First-principles data

Task: estimate the DFT-r2SCAN result for MnScSi2 [Pbam].
Answer: shear modulus μ 95 GPa and Young's modulus of elasticity 220 GPa

Task: estimate the DFT-r2SCAN result for antiperovskite CCo3Mg.
Answer: shear modulus μ 107 GPa and Young's modulus of elasticity 268 GPa

Q: What does DFT-r2SCAN give for GdMg5Sb4 [P-3m1]?
A: The shear modulus μ is 18 GPa and the Young's modulus of elasticity is 48 GPa.

Task: estimate the DFT-r2SCAN result for FePd6Ta [P4/mmm].
Answer: shear modulus μ 77 GPa and Young's modulus of elasticity 205 GPa